First-principles data

| Compound | Symmetry | Method | Remark | Result |
|---|---|---|---|---|
| CuNbF8(100) surface | P21/c | HSE06, with the vacuum from r2SCAN+rVV10 | - | ionisation energy by HSE06 11.84 eV; electron affinity by HSE06 at the most stable face 7.99 eV |
| Li2Mg30Zn8O39 | Cmmm | r2SCAN, under hydrostatic pressure | - | bulk modulus under hydrostatic pressure 161 GPa |
| Na3ScGe2Se6 | P-31c | r2SCAN+rVV10 | - | formation energy -1.12 eV per atom |
| Sc6TaTe7I7 | R32 | r2SCAN+D4 | the magnetic order is undecided | largest atomic moment 1.10 μB; magnetisation 0.03 T; lead of parallel spins over the best other order 0.0 meV per magnetic atom |